First-principles data

We ran r2SCAN on La(SeO3)F [P2_1/m] and found that its phonon free energy F_ph(50 K) is 54 meV/atom, its phonon free energy F_ph(100 K) is 51 meV/atom, its phonon free energy F_ph(200 K) is 35 meV/atom, its phonon free energy F_ph(298 K) is 10 meV/atom, its phonon free energy F_ph(600 K) is -104 meV/atom and its phonon free energy F_ph(1000 K) is -311 meV/atom.

We ran r2SCAN on CoNi8 [I4/mmm] and found that its phonon free energy F_ph(50 K) is 40 meV/atom, its phonon free energy F_ph(100 K) is 38 meV/atom, its phonon free energy F_ph(200 K) is 26 meV/atom, its phonon free energy F_ph(298 K) is 3 meV/atom, its phonon free energy F_ph(600 K) is -108 meV/atom and its phonon free energy F_ph(1000 K) is -313 meV/atom.

When LaCrO4(OH) [P21/c] is calculated with r2SCAN, the phonon free energy F_ph(50 K) is 99 meV/atom, the phonon free energy F_ph(100 K) is 97 meV/atom, the phonon free energy F_ph(200 K) is 86 meV/atom, the phonon free energy F_ph(298 K) is 68 meV/atom, the phonon free energy F_ph(600 K) is -19 meV/atom and the phonon free energy F_ph(1000 K) is -187 meV/atom.

We ran r²SCAN+rVV10 on Ca3AsCl3 [Pm-3m] and found that its phonon free energy F_ph(50 K) is 28 meV/atom, its phonon free energy F_ph(100 K) is 24 meV/atom, its phonon free energy F_ph(200 K) is 4 meV/atom, its phonon free energy F_ph(298 K) is -27 meV/atom, its phonon free energy F_ph(600 K) is -166 meV/atom and its phonon free energy F_ph(1000 K) is -410 meV/atom.

We ran r2SCAN on MgCN2 [R-3m] and found that its phonon free energy F_ph(50 K) is 111 meV/atom, its phonon free energy F_ph(100 K) is 110 meV/atom, its phonon free energy F_ph(200 K) is 105 meV/atom, its phonon free energy F_ph(298 K) is 93 meV/atom, its phonon free energy F_ph(600 K) is 28 meV/atom and its phonon free energy F_ph(1000 K) is -108 meV/atom.

We ran r2SCAN on Ag2CdSiSeS3 [Cm] and found that its phonon free energy F_ph(50 K) is 34 meV/atom, its phonon free energy F_ph(100 K) is 28 meV/atom, its phonon free energy F_ph(200 K) is 4 meV/atom, its phonon free energy F_ph(298 K) is -29 meV/atom, its phonon free energy F_ph(600 K) is -173 meV/atom and its phonon free energy F_ph(1000 K) is -422 meV/atom.

When Cu3AsSeS3 [Cm] is calculated with r2SCAN, the phonon free energy F_ph(50 K) is 33 meV/atom, the phonon free energy F_ph(100 K) is 29 meV/atom, the phonon free energy F_ph(200 K) is 10 meV/atom, the phonon free energy F_ph(298 K) is -19 meV/atom, the phonon free energy F_ph(600 K) is -152 meV/atom and the phonon free energy F_ph(1000 K) is -386 meV/atom.

When RbKAgF6 [Cm] is calculated with r2SCAN, the phonon free energy F_ph(50 K) is 39 meV/atom, the phonon free energy F_ph(100 K) is 35 meV/atom, the phonon free energy F_ph(200 K) is 17 meV/atom, the phonon free energy F_ph(298 K) is -12 meV/atom, the phonon free energy F_ph(600 K) is -140 meV/atom and the phonon free energy F_ph(1000 K) is -368 meV/atom.